DFT results

Q: What does DFT (LDA) give for a free-standing 2D crystal of α-PbO [#129] (2 layers)?
A: The ionization potential is 4.6 eV.

Task: estimate the LAK result for the (001) facet of monoclinic CsSbO$_2$ [#15] (4.7 Å film).
Answer: ionization potential 4.6 eV

Q: What does BLYP give for a (001) film of Li4NH (about 10 Å thick, with Ag for the outermost Li)?
A: The ionization potential is 4.4 eV.

Task: estimate the DFT (LDA) result for the (11-20) surface of MgCdSe2 [P3m1] (8.6 Å film).
Answer: ionization potential 6.2 eV

Task: estimate the DFT (PBEsol) result for a free-standing 2D crystal of PtSSe (remark: doubtful).
Answer: ionization potential 6.3 eV

Task: estimate the hybrid DFT (HSE06) result for the (11-20) surface of Y3In2N5 [R-3m] (3.4 Å film).
Answer: ionization potential 4.0 eV

Task: estimate the DFT (r2SCAN) result for the (010) facet of orthorhombic ZrTi$_3$O$_8$ [#65] (9.8 Å film).
Answer: ionization potential 7.4 eV

Task: estimate the DFT (LDA) result for the (111) facet of Si (9.4 Å film, hydrogen-capped).
Answer: ionization potential 4.8 eV

Q: What does hybrid DFT (HSE06) give for the (110) facet of rock salt PbSe [#225] (8.8 Å film)?
A: The ionization potential is 5.1 eV.

Task: estimate the DFT (PBE) result for the (11-20) facet of rhombohedral GaAl$_4$As$_4$Sb [#160] (4.1 Å film).
Answer: ionization potential 5.3 eV

Q: What does DFT (r2SCAN) give for the (11-20) facet of rhombohedral InAlN$_2$ [#160] (5.0 Å film)?
A: The ionization potential is 5.0 eV.

Task: estimate the PBEsol+D3 result for a free-standing 2D crystal of MgCdCl4 [C2/m] (1L nanosheet).
Answer: ionization potential 8.0 eV

Q: What does PBE+D3(BJ) give for a free-standing 2D crystal of rhombohedral ZrSeTe [#160] (1 layer) (remark: doubtful)?
A: The ionization potential is 5.4 eV.

Task: estimate the DFT (PBE) result for the (11-20) facet of trigonal PbSbAsO$_6$ [#149] (10.4 Å film).
Answer: ionization potential 7.2 eV

Task: estimate the DFT (PBEsol) result for the (001) facet of monoclinic NiNbO$_4$ [#13] (9.9 Å film).
Answer: ionization potential 7.0 eV

Task: estimate the DFT (PBEsol) result for the (010) facet of orthorhombic Ta$_2$O$_5$ [#59] (19.5 Å film).
Answer: ionization potential 5.6 eV

Task: estimate the DFT (PBEsol) result for a cadmium-on-aluminum substitution (next to 1 Al and 3 S) in a sheet of Al$_2$SeS (4.17% Cd) (remark: doubtful).
Answer: ionization potential 5.9 eV

Q: What does DFT (PBEsol) give for the (010) facet of monoclinic Sc$_4$AlGaN$_6$ [#12] (9.2 Å film)?
A: The ionization potential is 3.5 eV.

Q: What does PBE+D3(BJ) give for a sheet of Hf3TiSe8 [C2/m] (1 layer)?
A: The ionization potential is 5.3 eV.

Q: What does rVV10 give for the (11-20) facet of rhombohedral BaPbS$_2$ [#166] (8.7 Å film)?
A: The ionization potential is 4.1 eV.

Task: estimate the PBE+D3(BJ) result for the (11-20) facet of trigonal CdHgSe$_2$ [#156] (4.4 Å film).
Answer: ionization potential 5.7 eV

Q: What does r2SCAN+D3(BJ) give for the (11-20) facet of rhombohedral Ga$_4$AlSb$_5$ [#160] (6.6 Å film)?
A: The ionization potential is 4.9 eV.

Q: What does DFT (PBEsol) give for the (11-20) facet of ferroelectric LiNbO$_3$ [#161] (5.1 Å film)?
A: The ionization potential is 6.4 eV.

Q: What does DFT (PBE) give for the (11-20) facet of rhombohedral CdHgTe$_2$ [#160] (7.1 Å film)?
A: The ionization potential is 5.1 eV.

Task: estimate the DFT (r2SCAN) result for a free-standing 2D crystal of monoclinic MoWS$_4$ [#12] (1 layer).
Answer: ionization potential 6.0 eV

Q: What does DFT (LDA) give for the (11-20) facet of rhombohedral ScGaN$_2$ [#166] (7.8 Å film)?
A: The ionization potential is 4.3 eV.

Q: What does DFT (PBE) give for the (010) facet of orthorhombic SnGeN$_2$ [#46] (11.7 Å film)?
A: The ionization potential is 4.5 eV.

Task: estimate the DFT (PBEsol) result for the (11-20) facet of trigonal Al$_3$BiAsSb [#156] (8.6 Å film).
Answer: ionization potential 4.8 eV

Q: What does revPBE+D3(BJ) give for a free-standing 2D crystal of trigonal In$_2$SeS [#156] (3 layers) (remark: doubtful)?
A: The ionization potential is 5.6 eV.

Task: estimate the r2SCAN+D3(BJ) result for a sheet of Janus SnSSe [P3m1] (1 layer) (remark: doubtful).
Answer: ionization potential 6.3 eV

Task: estimate the LAK result for the (010) facet of orthorhombic SnSi$_2$Ge$_3$ [#44] (18.2 Å film, hydrogen-capped).
Answer: ionization potential 4.3 eV

Q: What does r2SCAN+D3(BJ)-ATM give for the (010) surface of ScIn2Cu3O6 [C2/m] (9.8 Å film)?
A: The ionization potential is 4.4 eV.